Computed values

r2SCAN + SOC gives Ni$_{12}$Fe$_3$Si (#123) a spin part of the magnetisation of 1.14 T.
r2SCAN meta-GGA gives AlZn$_2$Ta (#123) a C$_{11}$ of 265 GPa, a C$_{12}$ of 85.5 GPa, a C$_{13}$ of 88.3 GPa, a C$_{33}$ of 252 GPa, a C$_{44}$ of 105 GPa and a C$_{66}$ of 93.2 GPa.
r2SCAN meta-GGA predicts that Ru$_2$La$_3$Ge$_7$ (#65) has a Drude plasma energy ħΩ_p of 3.07 eV, a r.m.s. Fermi speed of 4.31 ×10⁵ m/s, a product of resistivity and mean free path of 24.2 ×10⁻¹⁶ Ω m², a lowest free-carrier plasma energy of 2.10 eV, a largest principal plasma frequency of 3.57 eV and a best-axis ρλ of 18.9 ×10⁻¹⁶ Ω m².
r2SCAN meta-GGA gives Ga$_8$RhSc$_2$ (#123) a bare Drude plasma energy of 5.21 eV, a lowest bare plasma energy over all polarisations of 4.12 eV, an energy of the lowest plasmon mode of 14.76 eV, a plasmonic figure of merit −ε′/ε″ at 633 nm of 0.07, a total solar absorptance of an opaque surface of 36 % and a visible light transmittance of a 10 nm film of 15 %.
r2SCAN meta-GGA predicts that InSbS$_4$ (#74) has a volume of 24.0 Å³ per atom.
r2SCAN+rVV10 predicts that the 119Sn Mössbauer spectrum of SrMgSnCl6 (P42nm) has a Sn isomer shift δ (vs. CaSnO$_3$ or SnO$_2$) of 4.40 mm/s, a Sn quadrupole splitting of 0.15 mm/s, an EFG V$_{zz}$ (Sn) of -1.71 ×10²¹ V/m² and a quadrupole asymmetry parameter for tin of 0.66.
r2SCAN+rVV10 gives In5Ga2Bi4 (P-1) a d$_{NN}$(Ga–Ga) of 2.59 angstrom, a NN Ga–Bi separation of 2.87 angstrom, a NN In–Ga separation of 3.02 angstrom and a d$_{NN}$(In–In) of 3.03 angstrom.
r2SCAN meta-GGA gives NiRhAs (Pnma) a resistivity–mean free path product along the worst axis of 32.1 ×10⁻¹⁶ Ω m².
r2SCAN+rVV10 predicts that PdPbBr$_6$ (#15) has an EFG V$_{zz}$ (Pb) of 11.3 ×10²¹ V/m² and a quadrupole asymmetry parameter for lead of 0.09.
r2SCAN+rVV10 predicts that C12H7CeN2O7 (Cc) has a volume of 10.0 Å³ per atom.
r2SCAN meta-GGA predicts that Mn3GeN (Cmcm) has a volume dependence of the magnetic moment, ∂ln m/∂ln V of 0.82 and a bulk modulus B of 83.7 GPa.
r2SCAN meta-GGA gives Ir$_2$V$_3$Ta$_3$ (#25) an E$_f$ of -0.48 eV atom⁻¹.
r2SCAN meta-GGA predicts that PtNi$_2$Ca (#166) has an avg. Bader charge (Ca) of 1.34 e, an avg. Bader charge (Ni) of -0.20 e and an avg. Bader charge (Pt) of -0.95 e.
r2SCAN meta-GGA predicts that CaCu2In2 (C2/m) has a copper 3d occupation number per atom of 9.8, a mean energy of the filled copper 3d states measured from the Fermi level of -3.18 eV, an indium 5s occupation number per atom of 1.3, a mean energy of the filled indium 5s states measured from the Fermi level of -5.59 eV, an indium 5p occupation number per atom of 2.6 and a mean energy of the filled indium 5p states measured from the Fermi level of -2.64 eV.
r2SCAN + SOC predicts that HgInGaTe4 (I-4) has a VB split-off energy of 0.81 eV, a hole-band spin splitting of 0.00 meV, a valence-band spin-splitting strength α$_v$ of 0.11 eV Å, a conduction-band spin splitting of 0.00 meV and a CB spin-splitting coefficient α of 0.24 eV Å.
r2SCAN meta-GGA gives Ni$_2$V$_4$C (#227) an avg. Bader charge (V) of 1.02 e, an avg. Bader charge (Ni) of -1.07 e and an avg. Bader charge (C) of -1.94 e.